Formula; Space group; Functional; Result
PbPdF4; I4/mcm, tetragonal; r2SCAN; "electron DOS mass mde 2.2 m₀; electron effective density of states (Nc) at room temperature 8.2e+19 per cm³; energy separation to the next conduction band 0.00 eV; valence-band hole effective mass 4.5 m₀; m*_DOS,h 3.7 m₀; effective valence band density of states (300 K) 1.8e+20 per cm³"
RbV(SO4)2; R-3, rhombohedral; r2SCAN+U; "electron DOS mass mde 4.7 m₀; electron effective density of states (Nc) at room temperature 2.5e+20 per cm³; ΔE to next CB (same spin) 2.00 eV; spin splitting between the conduction band edges 1.30 eV; valence-band hole effective mass 6.0 m₀; m*_DOS,h 8.9 m₀"
Mg(NO3)2·6H2O; P21/c; r2SCAN+rVV10; "electron DOS mass mde 16 m₀; electron effective density of states (Nc) at room temperature 1.7e+21 per cm³; energy separation to the next conduction band 0.00 eV; valence-band hole effective mass 28 m₀; m*_DOS,h 14 m₀; effective valence band density of states (300 K) 1.3e+21 per cm³"
Cs2La2ZrSe6; C2/m, monoclinic; r2SCAN+rVV10; "electron DOS mass mde 0.95 m₀; electron effective density of states (Nc) at room temperature 2.3e+19 per cm³; energy separation to the next conduction band 0.22 eV; valence-band hole effective mass 1.2 m₀; m*_DOS,h 2.1 m₀; effective valence band density of states (300 K) 7.8e+19 per cm³"
Li2UCl5; Pmmn; r2SCAN+U; "electron DOS mass mde 4.6 m₀; electron effective density of states (Nc) at room temperature 2.5e+20 per cm³; ΔE to next CB (same spin) 0.00 eV; m*_DOS,h 26 m₀; effective valence band density of states (300 K) 3.3e+21 per cm³; VB1–VB2 splitting in the spin channel of the VBM 0.00 eV"
FrBiTe2; R-3m, rhombohedral; r2SCAN+rVV10; "electron DOS mass mde 0.23 m₀; electron effective density of states (Nc) at room temperature 2.8e+18 per cm³; energy separation to the next conduction band 0.83 eV; valence-band hole effective mass 0.94 m₀; m*_DOS,h 5.9 m₀; effective valence band density of states (300 K) 3.6e+20 per cm³"
CuZnAs2O7; P2_1/c, monoclinic; r2SCAN; "electron DOS mass mde 12 m₀; electron effective density of states (Nc) at room temperature 1.1e+21 per cm³; ΔE to next CB (same spin) 0.00 eV; valence-band hole effective mass 36 m₀; m*_DOS,h 12 m₀; effective valence band density of states (300 K) 1.1e+21 per cm³"
Tl3GdS3; P2_1/m, monoclinic; r2SCAN+rVV10; "electron DOS mass mde 0.54 m₀; electron effective density of states (Nc) at room temperature 1e+19 per cm³; ΔE to next CB (same spin) 0.00 eV; valence-band hole effective mass 0.50 m₀; m*_DOS,h 0.93 m₀; effective valence band density of states (300 K) 2.3e+19 per cm³"
AgMgF3; R-3, rhombohedral; r2SCAN; "electron DOS mass mde 0.58 m₀; electron effective density of states (Nc) at room temperature 1.1e+19 per cm³; valence-band hole effective mass 6.8 m₀; m*_DOS,h 18 m₀; effective valence band density of states (300 K) 2e+21 per cm³; VB1–VB2 splitting 0.00 eV"
C6H12N2O6P2Zn2; P2_1/c, monoclinic; r2SCAN+rVV10; "electron DOS mass mde 3.8 m₀; electron effective density of states (Nc) at room temperature 1.9e+20 per cm³; energy separation to the next conduction band 0.00 eV; valence-band hole effective mass 15 m₀; m*_DOS,h 24 m₀; effective valence band density of states (300 K) 2.9e+21 per cm³"
(C4H8N10)Cl2·2H2O; P-1, triclinic; r2SCAN+rVV10; "electron DOS mass mde 12 m₀; electron effective density of states (Nc) at room temperature 9.8e+20 per cm³; energy separation to the next conduction band 2.21 eV; valence-band hole effective mass 4.0 m₀; m*_DOS,h 6.2 m₀; effective valence band density of states (300 K) 3.9e+20 per cm³"
Pb2InTaO6 (lead indium tantalate); C2/m, monoclinic; r2SCAN; "electron DOS mass mde 0.35 m₀; electron effective density of states (Nc) at room temperature 5.2e+18 per cm³; energy separation to the next conduction band 1.30 eV; valence-band hole effective mass 1.4 m₀; m*_DOS,h 2.3 m₀; effective valence band density of states (300 K) 8.7e+19 per cm³"
SrPb2CrCl8; P2/m, monoclinic; r2SCAN+U+rVV10; "electron DOS mass mde 20 m₀; electron effective density of states (Nc) at room temperature 2.2e+21 per cm³; ΔE to next CB (same spin) 1.18 eV; valence-band hole effective mass 8.6 m₀; m*_DOS,h 7.7 m₀; effective valence band density of states (300 K) 5.3e+20 per cm³"
Pb2TiO(SeO3)2ClF; P21; r2SCAN; "electron DOS mass mde 5.5 m₀; electron effective density of states (Nc) at room temperature 3.2e+20 per cm³; energy separation to the next conduction band 0.32 eV; valence-band hole effective mass 3.8 m₀; m*_DOS,h 6.0 m₀; effective valence band density of states (300 K) 3.7e+20 per cm³"
CsLaSe4; P4/nbm, tetragonal; r2SCAN+rVV10; "electron DOS mass mde 2.0 m₀; electron effective density of states (Nc) at room temperature 7.1e+19 per cm³; energy separation to the next conduction band 0.20 eV; valence-band hole effective mass 0.62 m₀; m*_DOS,h 1.3 m₀; effective valence band density of states (300 K) 3.9e+19 per cm³"
MgHgTe2; P-4m2, tetragonal; r2SCAN+rVV10; "electron DOS mass mde 0.11 m₀; electron effective density of states (Nc) at room temperature 9e+17 per cm³; energy separation to the next conduction band 1.96 eV; valence-band hole effective mass 0.66 m₀; m*_DOS,h 1.3 m₀; effective valence band density of states (300 K) 3.8e+19 per cm³"